Simulation summary

- SnGeO4 (100) [No. 47], t_film = 7.6 Å: PBEsol+D3(BJ) theoretical E_g^dir 0.437 eV
- BaCeN2 [No. 194]: HSE06 theoretical E_g^dir 1.639 eV
- Fr2MgF4 (100) [No. 139], t_film = 4.2 Å: HISS theoretical E_g^dir 7.558 eV
- SrAuP [Cmc21]: HSE06 theoretical E_g^dir 0.730 eV
- Fr2Na3Br5 [C2/m], (010) surface, 4.7 Å film: HSE06 theoretical E_g^dir 4.919 eV
- SnGe2Se2Te (110) [No. 36], t_film = 17.1 Å: HSE06 theoretical E_g^dir 1.224 eV
- Sn2Se3 [R-3c], (10-11) surface, 5.8 Å film: N12-SX theoretical E_g^dir 1.270 eV
- Ca2NbN3 (001) [No. 15], t_film = 10.5 Å: LDA theoretical E_g^dir 1.776 eV
- Cu2ZnSiSSe3 [No. 8]: r2SCAN theoretical E_g^dir 1.010 eV
- Ba2Zn2O2SeTe (11-20) [No. 156], t_film = 6.3 Å: HSE06 theoretical E_g^dir 3.036 eV
- Cu2ZrSTe2 [No. 12]: HSEsol theoretical E_g^dir 1.084 eV, reciprocal of the direction-averaged inverse hole effective mass 0.337 m_0
- Ti3Pt2NiGe3 [No. 156]: HSE06 theoretical E_g^dir 1.722 eV, reciprocal of the direction-averaged inverse hole effective mass 0.698 m_0
- ScAsS (100) [No. 129], t_film = 7.3 Å: HISS theoretical E_g^dir 1.435 eV
- CdSiSb2 (110) [No. 122], t_film = 6.7 Å: HSE06 theoretical E_g^dir 0.524 eV
- CuSnSbSe3 (010) [No. 11], t_film = 10.0 Å: PBEsol theoretical E_g^dir 0.595 eV
- InAl2P3 [Cc], (010) surface, 5.9 Å film: HISS theoretical E_g^dir 1.563 eV
- Hf2Sn3S9Se [Cm], sheet, 2 layers: HSE06+D3(BJ) theoretical E_g^dir 2.152 eV
- stetindite (CeSiO4): r2SCAN theoretical E_g^dir 1.821 eV
- RbAuC2 (110) [No. 123], t_film = 12.6 Å: r2SCAN theoretical E_g^dir 2.203 eV
- Li2BrI (010) [No. 8], t_film = 8.6 Å: HSE06 theoretical E_g^dir 5.551 eV
- CdSbO2Cl (010) [No. 11], t_film = 8.0 Å: HSE06 theoretical E_g^dir 3.471 eV
- HfSn3S4Se4 [No. 8]: HSEsol+SOC theoretical E_g^dir 1.228 eV
- YScTe3 (010) [No. 11], t_film = 8.4 Å: HISS+SOC theoretical E_g^dir 1.857 eV
- RhPSe [P213], (001) surface, 11.6 Å film: HSE06 theoretical E_g^dir 0.747 eV
- InGeBr3 [No. 148]: PBEsol theoretical E_g^dir 1.545 eV
- BaCaZnAs2 (110) [No. 36], t_film = 12.5 Å: HSE06 theoretical E_g^dir 1.444 eV
- CaSnO3 (10-11) [No. 148], t_film = 13.6 Å: r2SCAN+rVV10+SOC theoretical E_g^dir 2.764 eV
- InGa3Se3S [No. 6], 2D sheet, 2-layer-thick film: GW (G0W0@PBEsol) theoretical E_g^dir 2.667 eV
- Cd2HgSe2Te (11-20) [No. 156], t_film = 8.8 Å: HSE06 theoretical E_g^dir 1.841 eV
- BeO [P63/m], (0001) surface, 8.3 Å film: TASK (remark: doubtful: the result may have an error that comes from the set-up or the analysis) theoretical E_g^dir 7.872 eV; vs observed: bulk BeO (P63mc): band gap 10.5 eV
- SrPo (001) [No. 225], t_film = 10.1 Å: HISS+SOC theoretical E_g^dir 1.936 eV
- BiTe2Br4 [No. 2], 2D sheet, 1 monolayer: HSE06+D3 theoretical E_g^dir 1.606 eV